- lanthanum yttrium oxide La5Y3O12 [I212121, orthorhombic], 600 K: DFT-r2SCAN 50% thermal conductivity accumulation frequency 42 1/cm, 90% thermal conductivity accumulation frequency 98 1/cm